We ran DFT-PBEsol on SrGaSnH [P3m1] (remark: without LO-TO splitting) and found that its highest zone-center phonon frequency is 1191 cm-1.
Experiment gives NbC (face-centred cubic, Fm-3m) a density of 7.8 g/cm³. When NbC [Cmcm] is calculated with DFT-PBEsol, the density is 7.261 g/cm³, the mean distance to the nearest neighbour is 2.172 Å, the lattice constant a is 3.098 Å, the lattice constant b is 10.03 Å, the lattice constant c is 3.089 Å and the mean distance from the C site to its 2 nearest neighbours is 2.180 Å.
When GaBP2 [R3m] (+3.6% shear strain between [0001] and [1-100]) is calculated with DFT-PBEsol, the bulk modulus is 111 GPa.
When fergusonite yttrium orthoniobate [C2/c] is calculated with DFT-PBEsol, the elastic Debye temperature is 505.9 K.